- wurtzite zinc oxide (P63mc, #186), Ti replacing Zn (Ti_Zn), charge state +2: r2SCAN (remark: such values missed their lab check, which had only other elements) initial-state EB(defective) − EB(pristine) for Zn 2p, averaged over 11 atoms 3.3 Å from the defect center 1.07 eV
- IGZO (P2/m, #10), O-Si pair (O_i–Si_Ga), row arrangement of Ga and Zn, net charge +1, at the O position 1.94 Å from 1 Ga and 2.21 to 2.23 Å from 3 In: r2SCAN (remark: such values missed their lab check, which had only other elements) initial-state ΔBE(Zn 2p) vs. defect-free crystal (single atom at r = 3.1 Å from defect center) 0.47 eV, initial-state ΔBE(In 3d) vs. defect-free crystal (single atom at r = 3.1 Å from defect center) 0.32 eV, initial-state ΔBE(Ga 2p) vs. defect-free crystal (single atom at r = 3.5 Å from defect center) 0.45 eV, initial-state EB(defective) − EB(pristine) for In 3d, averaged over 2 atoms 3.5 Å from the defect center 0.17 eV, initial-state EB(defective) − EB(pristine) for Zn 2p, averaged over 2 atoms 3.8 Å from the defect center 0.51 eV